DFT results

A free-standing 0.49 nm diameter [110] nanowire of CuAl2 (I4/mcm) (11 atoms per repeat, as Al7Cu4) was studied in r2SCAN meta-GGA, where its broken-bond fraction of the ideal bulk-truncated structure (bulk bonds ≤ 3.06 Å) equals 48 % and its fraction of undercoordinated atoms in the ideal bulk-cut structure equals 100 %.
A free-standing 1.47 nm diameter [100] nanowire of IrAl (Pm-3m) (38 atoms per repeat, as Al19Ir19) was studied in r2SCAN meta-GGA, where its broken-bond fraction of the ideal bulk-truncated structure (bulk bonds ≤ 3.11 Å) equals 17 % and its fraction of undercoordinated atoms in the ideal bulk-cut structure equals 58 %.
A freestanding nanowire (growth direction [100], diameter 0.44 nm) of Pt (Fm-3m, #225) (4-atom repeat unit) was studied in DFT (PBEsol), where its broken-bond fraction of the ideal bulk-truncated structure (bulk bonds ≤ 3.32 Å) equals 58 % and its fraction of undercoordinated atoms in the ideal bulk-cut structure equals 100 %.
Within r2SCAN meta-GGA, a freestanding nanowire (growth direction [110], diameter 1.01 nm) of CoSi2 (Fm-3m, #225) (24 atoms/cell, cell formula Co8Si16) is found to have a broken-bond fraction of the ideal bulk-truncated structure (bulk bonds ≤ 2.76 Å) of 22 % and a fraction of undercoordinated atoms in the ideal bulk-cut structure of 71 %.